Computed values

| Crystal | Symmetry | System | Functional | Remark | Result |
|---|---|---|---|---|---|
| Al3P2As | P3m1 | - | PET-OMat-S (machine-learned potential) | - | lowest zone-center optical phonon frequency (negative if imaginary) 74.36 cm^-1 |
| Zr8Mo4CN3 | P-3m1 | - | WC | doubtful: it includes the strain energy of another functional's geometry | ΔEf -0.70 eV atom⁻¹ |
| CsRbGe2Br6 | P4/mmm | - | DFT (PBE) | - | hole effective mass (harmonic mean over directions) 0.076 m0 |
| HfZr2CN2 | P-3m1 | - | MACE-MPA-0 (machine-learned potential) | - | bulk modulus K 260 GPa |
| Pd2GeSi | Pmn2_1 | +1.5% biaxial strain in the (001) plane | DFT (PBE) | - | cell volume per atom 16.2 A^3/atom |
| skutterudite LaOs4Sb12 | - | at 4 GPa | DFT (PBE) | doubtful | DOS within ~0.4 eV of EF 0.317 states/eV per atom |
| Cr2SbTe | P-6m2 | - | HSE06 hybrid DFT | - | magnetic moment per atom 1.75 μB per atom |
| NaInSTe | I2_12_12_1 | - | DFT (PBEsol) | - | hole effective mass (harmonic mean over directions) 0.442 m0 |